First-principles data

| crystal | space group | case | method | remark | result | measured |
|---|---|---|---|---|---|---|
| tetragonal Ba₂H₆LiNa | P4/mmm, no. 123 | point defect Mg_Na, 1 in every 4 substituted | MVS | - | calculated largest Eg near the Fermi energy 2.972 eV; calculated energy gap between occupied and unoccupied states 0.000 eV | - |
| monoclinic Al₅As₅In₂P₂ | Cm, no. 8 | neutral point defect P_In (next to 4 As), simulation box of 42 atoms | HSE03 | - | calculated largest Eg near the Fermi energy 0.790 eV; calculated energy gap between occupied and unoccupied states 0.732 eV | - |
| beta-cristobalite O₂Si | I4̄2d, no. 122 | point defect Zn_Si, 1 in every 8 substituted | HLE16 | - | calculated largest Eg near the Fermi energy 6.238 eV; calculated energy gap between occupied and unoccupied states 0.507 eV | undoped O2Si (α-quartz, P3121): band gap 8.9 eV |
| orthorhombic Ag₂CdGeS₄ | Pmn2₁, no. 31 | point defect Hg_Cd, 1 in every 4 substituted | DFT-r2SCAN | - | calculated largest Eg near the Fermi energy 0.946 eV; calculated energy gap between occupied and unoccupied states 0.946 eV | undoped Ag2CdGeS4 (orthorhombic, Pna2_1, Pna21): band gap 2.32 eV |
| triclinic Cl₂CuGaI₂ | P1, no. 1 | - | GW (G₀W₀@r2SCAN) | - | calculated largest Eg near the Fermi energy 3.850 eV; calculated energy gap between occupied and unoccupied states 3.850 eV | - |
| hexagonal AsCuSr | P6₃/mmc, no. 194 | - | DFT-HSE06 | - | calculated largest Eg near the Fermi energy 0.717 eV; calculated energy gap between occupied and unoccupied states 0.717 eV | - |
| trigonal Cl₆Cs₂LiRh | P3̄m1, no. 164 | neutral point defect Li_Cl, simulation box of 30 atoms | DFT-HSE06 | - | calculated largest Eg near the Fermi energy 1.832 eV; calculated energy gap between occupied and unoccupied states 1.832 eV | - |
| trigonal CF₂Sc₂ | P3̄m1, no. 164 | - | HSE06+D3 | - | calculated largest Eg near the Fermi energy 1.905 eV; calculated energy gap between occupied and unoccupied states 1.905 eV | - |
| Mg3BN3 | P4/mmm | - | DFT-HSE06 | - | calculated largest Eg near the Fermi energy 1.191 eV; calculated energy gap between occupied and unoccupied states 1.191 eV | - |
| monoclinic N₃NbSr₂ | C2/c, no. 15 | - | SCAN+rVV10 | - | calculated largest Eg near the Fermi energy 2.735 eV; calculated energy gap between occupied and unoccupied states 2.735 eV | - |
| cubic O₃Sc₂ | - | point defect Lu_Sc (site 1 of 2), 1 in every 16 substituted | r2SCAN-L | - | calculated largest Eg near the Fermi energy 3.986 eV; calculated energy gap between occupied and unoccupied states 3.986 eV | undoped O3Sc2 (bixbyite, Ia-3): band gap 6.3 eV |
| trigonal Mg₃Nb₆O₁₁ | P3̄m1, no. 164 | point defect Gd_Nb, 1 in every 12 substituted | revM11 | - | calculated largest Eg near the Fermi energy 0.243 eV; calculated energy gap between occupied and unoccupied states 0.000 eV | - |
| orthorhombic Li₂O₄S | Cmcm, no. 63 | - | DFT-HSE06 | - | calculated largest Eg near the Fermi energy 8.297 eV; calculated energy gap between occupied and unoccupied states 8.297 eV | - |
| CsNa2As | Pmmn | - | r2SCAN+D3(BJ)-ATM | - | calculated largest Eg near the Fermi energy 0.637 eV; calculated energy gap between occupied and unoccupied states 0.637 eV | - |
| orthorhombic CsH₃Na₂ | Immm, no. 71 | - | DFT-HSE06 | - | calculated largest Eg near the Fermi energy 3.896 eV; calculated energy gap between occupied and unoccupied states 3.896 eV | - |
| tetragonal F₆Li₂V | P4₂/mnm, no. 136 | - | PBE0 | doubtful | calculated largest Eg near the Fermi energy 4.257 eV | - |
| RbLiCl2 | Cmcm | - | DFT-HSE06 | - | calculated largest Eg near the Fermi energy 6.516 eV; calculated energy gap between occupied and unoccupied states 6.516 eV | - |
| rhombohedral AlB₃P₄ | R3m, no. 160 | neutral point defect V_B (site 1 of 3), simulation box of 32 atoms | DFT-r2SCAN | - | calculated largest Eg near the Fermi energy 0.334 eV; calculated energy gap between occupied and unoccupied states 0.000 eV | - |
| trigonal Bi₄GeSe₇ | P3̄m1, no. 164 | point defect Te_Se (site 1 of 4), 1 in every 21 substituted | DFT-HSE06 | - | calculated largest Eg near the Fermi energy 0.900 eV; calculated energy gap between occupied and unoccupied states 0.900 eV | - |
| Bi6S11I | Cm | far pair | HSE06+D3(BJ) | - | calculated largest Eg near the Fermi energy 1.506 eV; calculated energy gap between occupied and unoccupied states 1.506 eV | - |
| rhombohedral Al₇As₄GaSb₄ | R3m, no. 160 | - | DFT-HSE06 | - | calculated largest Eg near the Fermi energy 1.115 eV; calculated energy gap between occupied and unoccupied states 1.115 eV | - |
| orthorhombic NbO₄V | Pmma, no. 51 | point defect Hf_Nb, 1 in every 4 substituted | DFT-HSE06 | doubtful | calculated largest Eg near the Fermi energy 1.201 eV | - |
| tetragonal Ag₂GeMgS₄ | I4̄, no. 82 | point defect Ga_Ge, 1 in every 5 substituted | DFT-HSE06 | - | calculated largest Eg near the Fermi energy 2.353 eV; calculated energy gap between occupied and unoccupied states 0.000 eV | - |
| Cd4Hg2Se5Te | P3m1 | - | DFT-HSE06 | - | calculated largest Eg near the Fermi energy 0.401 eV; calculated energy gap between occupied and unoccupied states 0.401 eV | - |